Simulation summary

Task: estimate the the Bethe-Salpeter equation (on r2SCAN's bands) result for NaNbO2 in P63/mmc.
Answer: Bethe-Salpeter binding energy E$_b$ of the first singlet exciton 0.212 eV, exciton singlet–triplet splitting 80.4 meV, first bright exciton's oscillator strength in its most strongly absorbed polarisation 3.5 per nm³, total oscillator strength of the lowest bright exciton 2.31 per nm³, energy of the first non-dark singlet exciton relative to the lowest singlet 0.000 meV and energy separation from S$_1$ to the first bright excitonic state 0.000 meV

Task: estimate the hybrid DFT (HSE06) result for InGa2AlO6 in C2/c.
Answer: largest principal value of the lattice thermal conductivity tensor at 300 K (HSE06, phonon BTE) 15.82 W/m-K

Q: What does r2SCAN+rVV10 give for a (10-14)-oriented surface of SrGa$_2$P$_2$ in R-3m, no. 166?
A: The surface energy per unit area is 0.66 J/m^2.

Task: estimate the strained cells' levels (r2SCAN, without spin-orbit coupling) result for MgCd$_2$Se$_3$ in Imm2, no. 44.
Answer: hole deformation potential Ξ$_h$ 1.5 eV